With r2SCAN's bands with HSE06's correction to the gap (with spin-orbit coupling), we obtain for Sc2S2BrCl (space group Pmm2, no. 25) a computed CBM − VBM energy difference with spin-orbit interaction (negative for overlap) of 3.00 eV. With DFT (r2SCAN), we obtain for K2CuP (space group Cmcm, no. 63) (temperature: 600, doping: 21) a computed CBM − VBM energy difference with spin-orbit interaction (negative for overlap) of 1.31 eV. With r2SCAN's bands with HSE06's correction to the gap (with spin-orbit coupling), we obtain for SnSeS (space group P2_1/m, no. 11) (temperature: 600, doping: 20) a computed CBM − VBM energy difference with spin-orbit interaction (negative for overlap) of 1.42 eV. Calculations on InTiTaO6 (space group P42nm) (temperature: 300, doping: 19) with r2SCAN's bands with HSE06's correction to the gap (with spin-orbit coupling) yield a computed CBM − VBM energy difference with spin-orbit interaction (negative for overlap) of 3.91 eV. With r2SCAN's bands with HSE06's correction to the gap (with spin-orbit coupling), we obtain for SrNdON (space group P4/mmm, no. 123) (temperature: 600, doping: 20) (remark: 4f levels left out) a computed CBM − VBM energy difference with spin-orbit interaction (negative for overlap) of 1.00 eV. Calculations on Na4CuAgSb2 (space group C2/m, no. 12) (temperature: 300, doping: 18) with r2SCAN's bands with HSE06's correction to the gap (with spin-orbit coupling) yield a computed CBM − VBM energy difference with spin-orbit interaction (negative for overlap) of 0.95 eV. Calculations on ScOCl (space group Pmmn, no. 59) (temperature: 600, doping: 21) with r2SCAN's bands with HSE06's correction to the gap (with spin-orbit coupling) yield a computed CBM − VBM energy difference with spin-orbit interaction (negative for overlap) of 5.98 eV. Calculations on Ag2YBiS4 (space group R-3m, no. 166) (temperature: 300, doping: 20) with r2SCAN's bands with HSE06's correction to the gap (with spin-orbit coupling) yield a computed CBM − VBM energy difference with spin-orbit interaction (negative for overlap) of 1.08 eV. With r2SCAN's bands with HSE06's correction to the gap (with spin-orbit coupling), we obtain for PbPtF6 (space group R-3m) (temperature: 600, doping: 21) a computed CBM − VBM energy difference with spin-orbit interaction (negative for overlap) of 3.54 eV. With r2SCAN's bands with HSE06's correction to the gap (with spin-orbit coupling), we obtain for NaGeAs (space group R3m) (temperature: 300, doping: 20) a computed CBM − VBM energy difference with spin-orbit interaction (negative for overlap) of 0.75 eV. With r2SCAN's bands with HSE06's correction to the gap (with spin-orbit coupling), we obtain for GaGe2Te (space group R3m, no. 160) (temperature: 300, doping: 20) a computed CBM − VBM energy difference with spin-orbit interaction (negative for overlap) of 0.77 eV. With r2SCAN's bands with HSE06's correction to the gap (with spin-orbit coupling), we obtain for α-NaFeO2-type KBiSe2 (temperature: 300, doping: 20) a computed CBM − VBM energy difference with spin-orbit interaction (negative for overlap) of 1.21 eV. With DFT (r2SCAN), we obtain for K2CuAs (space group Cmcm, no. 63) a computed CBM − VBM energy difference with spin-orbit interaction (negative for overlap) of 1.35 eV. With DFT (PBE), we obtain for Hf2BrCl (space group R3m, no. 160) (temperature: 300, doping: 20) a computed CBM − VBM energy difference with spin-orbit interaction (negative for overlap) of 0.00 eV. Calculations on CsK2Sb (space group Fm-3m) (temperature: 600, doping: 21) with DFT (r2SCAN) yield a computed CBM − VBM energy difference with spin-orbit interaction (negative for overlap) of 1.60 eV. Calculations on MgZrNi2Bi2 (space group I-42d, no. 122) (temperature: 300, doping: 20) with DFT (r2SCAN) yield a computed CBM − VBM energy difference with spin-orbit interaction (negative for overlap) of 0.28 eV. Calculations on SrSiH6 (space group R-3m, no. 166) (temperature: 600, doping: 21) with r2SCAN's bands with HSE06's correction to the gap (with spin-orbit coupling) yield a computed CBM − VBM energy difference with spin-orbit interaction (negative for overlap) of 2.98 eV. With r2SCAN's bands with HSE06+D3's correction to the gap (with spin-orbit coupling), we obtain for SnGeI4 (space group P21) (temperature: 300, doping: 20) a computed CBM − VBM energy difference with spin-orbit interaction (negative for overlap) of 1.53 eV. With r2SCAN's bands with HSE06's correction to the gap (with spin-orbit coupling), we obtain for Rb2Ni3S4 (space group Fmmm, no. 69) (temperature: 600, doping: 21) a computed CBM − VBM energy difference with spin-orbit interaction (negative for overlap) of 2.27 eV. With r2SCAN's bands with HSE06's correction to the gap (with spin-orbit coupling), we obtain for YAlH6 (space group R-3m, no. 166) (temperature: 600, doping: 21) a computed CBM − VBM energy difference with spin-orbit interaction (negative for overlap) of 3.09 eV. With r2SCAN's bands with HSE06's correction to the gap (with spin-orbit coupling), we obtain for BaPtH6 (space group R-3m) (temperature: 600, doping: 21) a computed CBM − VBM energy difference with spin-orbit interaction (negative for overlap) of 3.72 eV.